- NbNi3Se5 in P21/m, no spin: r²SCAN+rVV10 calculated band gap 0.0 eV
- RaNaP (0001) in P6₃/mmc: r²SCAN ionization energy 1.9 eV
- ordered In₀.₅Ga₀.₅Sb₂ in P3̄m1: r²SCAN+rVV10 density 6.95 g/cm³, energy above competing phases 165 meV/atom, cohesive energy 2.78 eV/atom, states at Fermi level 0.52 per eV per atom
- NbRh₂NaO₆ in R3̄: r²SCAN volume 12 Å³/atom
- BNO₄ in Pbcm: r²SCAN+rVV10 density 2.36 g/cm³, energy above competing phases 55 meV/atom, cohesive energy 4.89 eV/atom
- TiMnN in P4/nmm, double counting: fixed, bands: pbesol, kelvin: 600: PBEsol+DMFT at 600 K with a fixed double counting magnetic ions' share of the states at the poorer edge of the gap by DMFT, taken as 0 if there is no gap or a wide band sets it 0.00 %
- RhRuV₂As₂ in P4̄m2, double counting: fixed, bands: pbesol, kelvin: 600: PBEsol+DMFT at 600 K with a fixed double counting, paramagnetic paramagnet's gap by DMFT 0.0 eV, mass enhancement by DMFT 1.43, electronic heat capacity coefficient γ by DMFT, per formula unit 23.7 mJ/(mol K²), paramagnet's largest lasting local moment along one axis by DMFT 0.46 μB, largest instantaneous local moment along one axis by DMFT 1.90 μB
- Rb2Pt3TiI6Cl6 in P-1: r²SCAN volume 33 Å³/atom
- Cm2ZrO5 in C2/c: r²SCAN energy of formation -3.6 eV/atom
- Ba4SiP4 in P-43n: LAK energy of formation -1.2 eV/atom
- Li₃O₂ in P6₃/mmc: r²SCAN energy of formation -1.6 eV/atom
- niobium dinitride in C2/m: r²SCAN volume 15 Å³/atom